DFT results

| Compound | Symmetry | Case | Method | Result |
|---|---|---|---|---|
| Pt2Na4B | I4/mmm, tetragonal | - | r²SCAN | net moment 0.00 μB/atom |
| Hf2Br6Cl | P-1, triclinic | - | vdW-DF-cx | density 5.30 g/cm³ |
| Os4B5 | P6_3/mmc, hexagonal | compare: mixture | LDA | volume in LDA 9.63 Å³ per atom; formation energy in LDA -0.264 eV per atom |
| Ga5NiLu | P4/mmm, tetragonal | - | r²SCAN | volume 16.6 Å³/atom |
| V2AlC MAX phase | P63/mmc | (10-12) surface | r²SCAN+rVV10 | surface energy 2.91 J/m2 |
| cubic Ir2CuS4 | - | - | r²SCAN | energy of formation -0.49 eV/atom |
| ULuSi | P4/nmm, tetragonal | - | r²SCAN | volume 21.1 Å³/atom |
| InAu | Cmcm, orthorhombic | (010) facet | r²SCAN+rVV10 | surface energy 0.92 J/m2 |
| antiperovskite InLa3N | - | (100) facet | r²SCAN+rVV10 | surface energy 1.04 J/m2 |
| Si: silicon with 2 C and 1 O added, and 2 Si removed, structure 5504a5 | - | - | PBEsol | energy from the start -0.55 eV |
| YCl3 | Cmcm, orthorhombic | - | r²SCAN+D4 | net moment 0.00 μB/atom |
| Mg2Ca3Sb2Te2 | R-3m, rhombohedral | - | r²SCAN | energy of formation -1.35 eV/atom |
| HgPt4Mg3 | P4/mmm, tetragonal | (001) facet | r²SCAN | work function 4.53 eV |
| BaSr6O2(O2)5 | C2/m | - | r²SCAN | hole self-trapping energy 0.97 eV; depth of the self-trapped hole's level 2.45 eV |
| ReMo3Hf2 | R-3m, rhombohedral | - | GGA-PBE | net moment 0.00 μB/atom |
| 11 µm of 3C-SiC, doped to 7e15 cm⁻³ | - | - | PBE bands corrected to HSE06 with PBE electron-phonon scattering, in an energy-diffusion equation | field at which electrons ionise 10⁴ times per cm 1.27 MV/cm |